First-principles data

| crystal | space group | system | method | result |
|---|---|---|---|---|
| Ba3Li3O9ScSm2 | C2/c | - | r2SCAN+rVV10 | shear modulus 50 GPa; Young's modulus 128 GPa |
| GeSc2Se12Zr4 | C2/m | - | DFT-r2SCAN | formation energy -1.51 eV per atom |
| AuO48Ta16Zn7(110) surface | C2/m | - | DFT-r2SCAN | surface energy 1.02 J/m² |
| Al2SbAs | P-4m2 | interstitial H | the study of a defect (r2SCAN+rVV10, against HSE06's band edges) | defect's formation energy in mid-gap, under the growth that favours it 1.77 eV |